## fluorinated monoclinic HfO2(001), with 7.6 bridging F per nm², C atom (bonded to 2 O) of intact adsorbed CO2, coverage 0.95 per nm²
HSE06 ΔSCF on r2SCAN+rVV10 geometries results
remark: not checked against measurements; one of several forms of this termination; the surface is metastable, as it has a lower form; less sure, as electrons probably drifted into a level that the hole pulls down
core-level C 1s binding-energy shift (relative to C bonded to 2 O in gaseous CO2): -0.29 eV

## amorphous SnO2, one Kr atom, at one cell's bottleneck, in a ring of 5 Sn and 5 O atoms, centred 1.62 Å from the nearest atom of the undisturbed glass, closest contact Kr to O 2.47 Å
PBE0-D3(BJ) on r2SCAN+rVV10 geometries results
remark: not checked against measurements; a learned potential made the glass; bonds of the glass change
barrier to permeation (highest point of the easiest path through the glass, relative to the free gas): 4.96 eV
barrier to diffusion (highest point of the easiest path through the glass, relative to the lowest site): 4.69 eV

## ZnF2 surface with (110) orientation, ligand transfer F* + Zn(CH3)2 → CH3* + ZnF(CH3), which hands CH3 to a top Zn atom (originally bonded to 5 F), cell area 1.65 nm²
RPBE//r2SCAN+rVV10 results
remark: r2SCAN+rVV10 missed its lab check on barriers
activation barrier (from the adsorbed state): 0.28 eV
transition-state energy (relative to the separated reactants): 0.40 eV
reverse barrier (from the adsorbed products): 0.09 eV
overall barrier (largest rise from any state to a later one, desorption included): 1.04 eV

## MFM capacitor at 0 V (ferroelectric: Pca21 Hf0.5Zr0.5O2 (001), both electrodes: Si-terminated CoSi2 (001)), 8 cation planes thick, ordered alloy, fluorite-type CoSi2 strained to fit the film, abrupt single-domain model, polarization counted from cubic fluorite, with 1/2 O removed for each outermost cation at its top interface, polarized toward the top interface
RPBE on r2SCAN+rVV10 geometries results
remark: not checked against measurements; the electrode is strained by up to 5.1%
out-of-plane electric field in the film (negative if it opposes the polarization): -1.0 MV/cm

## rock-salt magnesium oxide, B(Mg)-B(Mg) complex, charge +1, spin 1/2, about C2 symmetry, nucleus: Mg with 6 O at 2.00 to 2.15 Å and 1 B at 2.43 Å, 2.43 Å from the atom with the most spin, mean of 2 alike
PBEsol on HSE06 geometries results
remark: this charge is never the stable one
quadrupole coupling eQVzz/h of ²⁵Mg: -5.15 MHz
net spin on the atom (in its Voronoi cell): 0.003 electrons

## amorphous In-Zn oxide (In:Zn = 5:1), H on metal at an O vacancy holding two H (charge 0)
LAK on r2SCAN geometries results
remark: such values missed their lab check, which had only other elements; a learned potential made the glass; some sites aren't minima in HSE06; some sites include a lasting rearrangement of the glass
size of the quadrupole coupling C_Q of ²H (mean over 16 sites): 0.053 MHz
size of the quadrupole coupling C_Q of ²H (lowest of 16 sites): 0.027 MHz
size of the quadrupole coupling C_Q of ²H (highest of 16 sites): 0.077 MHz
scatter (1σ) of the size of the quadrupole coupling C_Q of ²H (over 16 sites): 0.015 MHz
size of the quadrupole coupling C_Q of ²H (mean over the 6 sites where it's bonded to 2 In): 0.067 MHz
size of the quadrupole coupling C_Q of ²H (mean over the 3 sites where it's bonded to 3 In): 0.043 MHz

## gaseous P(OEt)3, name: triethoxyphosphine
G0W0@ωB97X-D3(BJ)//ωB97X-D3(BJ) results
binding energy of occupied level 7 (counted from the highest, with levels of like energy grouped): 12.5 eV
binding energy of occupied level 8 (counted from the highest, with levels of like energy grouped): 13.4 eV
binding energy of occupied level 9 (counted from the highest, with levels of like energy grouped): 13.7 eV
binding energy of occupied level 10 (counted from the highest, with levels of like energy grouped): 13.9 eV
binding energy of occupied level 11 (counted from the highest, with levels of like energy grouped): 14.1 eV
binding energy of occupied level 12 (counted from the highest, with levels of like energy grouped): 14.3 eV

## dried amorphous SiO2, with strained, exposed Si and 1.4 free OH per nm², N atom (bonded to 2 C and Zr; one of 2 alike) of intact adsorbed Zr(NMe2)4, coverage 0.69 per nm²
PBEsol ΔSCF on r2SCAN+rVV10 geometries results
remark: not checked against measurements; one small patch, and a learned potential made the glass; the surface is metastable, as it has a lower form
core-level N 1s binding-energy shift (relative to N bonded to 2 C and Zr in gaseous Zr(NMe2)4): 1.48 eV

## H_i near the a-HfO2/1L-WS2 interface, within amorphous HfO2, 6.0 Å off interface 1, attached to 1 O in charge state q = +1, to 2 Hf in charge state q = -1
r2SCAN+rVV10 results
remark: one site in one model; one charge is only metastable; not converged with the cell's size; its depth differs with its charge; the same calculation in HSE06 missed its lab check
transition level above valence band of monolayer WS2 (+1/0): 3.97 eV
transition level above valence band of monolayer WS2 (+1/-1): 2.49 eV

## solid Bi(C5H9O)3 (C5H9O has SMILES CC(C)=CC[O-]), molecules joined by long bonds, space group P21/c, 4 formula units per primitive cell
r2SCAN+rVV10//rev-vdW-DF2 results
remark: the same calculation in rev-vdW-DF2 missed its lab check on differences between like compounds; the crystal's bond lengths may be wrong, to judge by measurements
static sublimation energy (no vibrations): 193.3 kJ/mol
sublimation enthalpy at 298 K (estimated as the static energy minus 2RT): 188.3 kJ/mol

## reaction Zr(CH3CH(CH2)CH3)CpCl2* → Zr(CH3C(CH2)CH3)CpCl2* + H* on Al-terminated D023-ZrAl3(110)
rev-vdW-DF2 results
remark: the barrier may be too low, as DFT didn't follow the whole path
C-H distance in the transition state (breaking bond): 1.71 Å
magnitude of the transition state's imaginary frequency (rigid slab): 495 cm-1
net Bader charge on the adsorbate in the transition state: -0.93 e
zero-point correction to the forward barrier: -0.14 eV

## gas-phase abstraction pathway from Zn(CH3)2 + O to Zn(CH2)(CH3) + OH
transition-state theory with Eckart tunneling on PBE0-D3(BJ)//ωB97X-D3(BJ) results
remark: in ωB97M-V at 300 °C it's limited by collisions, so only an upper bound; overstated, as the saddle lies below the reactants; the pair may be trapped as a complex
log10 of the rate constant in cm³ molecule⁻¹ s⁻¹ (100 °C, high-pressure limit): -9.2
log10 of the rate constant in cm³ molecule⁻¹ s⁻¹ (200 °C, high-pressure limit): -9.2
log10 of the rate constant in cm³ molecule⁻¹ s⁻¹ (300 °C, high-pressure limit): -9.1
log10 of the rate constant in cm³ molecule⁻¹ s⁻¹ (400 °C, high-pressure limit): -9.1

## bare Ta(110), reacted HBr (split into Br (on Ta) and H (on Ta)), coverage 0.81 per nm²
r2SCAN on r2SCAN+rVV10 geometries results
remark: other products may be lower
work function with the adsorbate: 4.68 eV

## Si2CN4 (Aea2), Nb on C's site
DD-RSH-CAM results
remark: less sure for a partly filled d or f shell; this method missed its lab check
transition level above valence band (+2/+1): 1.25 eV
transition level below conduction band (+2/+1): 6.21 eV
transition level above valence band (+1/-1): 4.29 eV
transition level below conduction band (+1/-1): 3.17 eV

## amorphous 3:2:1 indium-gallium-zinc oxide, O atom (of those within 4 Å) whose 1s level changes most at an O vacancy (charge +2)
r2SCAN ΔSCF results
remark: not checked against measurements; a learned potential made the glass; some sites aren't minima in HSE06; some sites include a lasting rearrangement of the glass
scatter (1σ) of the core-level O 1s binding-energy shift (over 36 sites): 0.52 eV

## clean Ir(111), ordered monolayer of the thiol C12H23F3S (R-SH → RS* + ½ H2, R = 12,12,12-trifluorododecyl), surface density 3.93 molecules per nm², 1 in each cell
r2SCAN+rVV10 on rev-vdW-DF2 geometries results
remark: not checked against measurements
work function of the uncoated surface: 5.63 eV

## ZnInGaO4 (R3m), Sb on Zn's site, ordered model, charge +2, 1 unpaired electron, no free-carrier scattering, 1e20 defects/cm³, 300 K, relaxation-time approximation
r2SCAN + T-matrix and Boltzmann transport results
remark: this method missed its lab check on dopants that give free carriers; the defect's scattering is probably a little low; leaves out scattering by the defect's spin or reorientation; the real, disordered material conducts heat much less well
phonon frequency (below which 50% of the heat is carried): 2.1 THz
phonon mean free path (below which 50% of the heat is carried): 51 nm

## tungsten substituting for gallium near the interface of amorphous HfO2 on amorphous InGa3Zn2O8, 0.9 Å from interface 2 in a-InGa3Zn2O8, coordinated by 4 O
hybrid DFT (HSE06) results
remark: one site in one model
net spin moment (charge state +2): 1 μB
length of the W atom's shortest bond, to O (charge state +2): 1.763 Å
intrinsic atomic orbital (IAO) charge of the W atom (charge state +2): 1.84 e
largest Hirshfeld spin of one atom, on W (charge state +2): 0.75 μB

## (110)-oriented tungsten with 21.2 × 10¹⁴ fluorine atoms/cm² added to its bare surface, recoil ejection of F from the surface, T = 0 K, cell area A = 0.85 nm², E_recoil = 6.779 eV, outward and ⊥ surface, outermost F bound to 1 surface W, single trajectory
r2SCAN molecular dynamics results
rise of the F (at 6.86 fs): 0.53 Å
rise of the F (at 15.55 fs): 1.06 Å
rise of the F (at 27.18 fs): 1.58 Å
rise of the F (at 39.39 fs): 2.02 Å
rise of the F (at 56.79 fs): 2.55 Å

## Cu (Fm-3m), ordered alloy with Nb on 1 of 16 Cu sites, neutral Cu15Nb cell of symmetry Im-3m, in tension along [110], other stresses relaxed
DFT (r2SCAN) results
remark: not checked against measurements; earlier instabilities weren't tested
ideal tensile strength (first peak of the true stress): 4.10 GPa
engineering tensile strain at the peak stress: 6.2 %
change in the ideal tensile strength from the pure host's: -24.4 %

## phosphosilicate glass with one P to eight Si (modelled as Si32P4O74), one Kr atom, at one cell's bottleneck, in a ring of 9 Si, 1 P and 10 O atoms, centred 1.37 Å from the nearest atom of the undisturbed glass, closest contact Kr to O 2.73 Å
r2SCAN on r2SCAN+rVV10 geometries results
remark: not checked against measurements; the glass is a bond-switching model
barrier to permeation (highest point of the easiest path through the glass, relative to the free gas): 1.82 eV
barrier to diffusion (highest point of the easiest path through the glass, relative to the lowest site): 1.87 eV

## gaseous TiF4(OH2), name: aquatetrafluorotitanium
binary-encounter-Bethe (BEB) theory on G0W0 levels//ωB97X-D3(BJ) results
remark: not checked against measurements
total electron-impact ionization cross section at 15 eV: 0.0549 Å²
total electron-impact ionization cross section at 20 eV: 1.64 Å²
total electron-impact ionization cross section at 30 eV: 4.76 Å²
total electron-impact ionization cross section at 50 eV: 8.09 Å²
total electron-impact ionization cross section at 70 eV: 9.57 Å²
total electron-impact ionization cross section at 100 eV: 10.3 Å²

## a Si dangling bond (backed by three O) near the interface of SiO2 on Si0.5Ge0.5(001) strained to Si, 3.6 Å into the amorphous SiO2 from interface 2, total charge 0, reaction: Si-H + HCl → Si-Cl + H2
DFT (r2SCAN) results
remark: one path at one site in one model; the products have a lower arrangement; only H's modes are counted; not checked against measurements
zero-point correction to the forward barrier (with hydrogen): -0.077 eV
zero-point correction to the forward barrier (with deuterium): -0.054 eV
zero-point correction to the reverse barrier (with hydrogen): -0.015 eV
zero-point correction to the reverse barrier (with deuterium): -0.010 eV
zero-point correction to the reaction energy (with hydrogen): -0.062 eV
zero-point correction to the reaction energy (with deuterium): -0.044 eV

## bare beta-Ga2O3(010), reaction TiCl4 → TiCl3* + Cl* (dissociative adsorption), surface supercell of 1.37 nm²
HSE06-D3(BJ)//r2SCAN+rVV10 results
remark: r2SCAN+rVV10 missed its lab check on barriers; a higher saddle may lie on the way; a lower path may exist; other bonds change too; the saddle covers only a later part of the step
activation barrier (from the start of the path): 0.01 eV
transition-state energy (relative to the separated reactants): -3.57 eV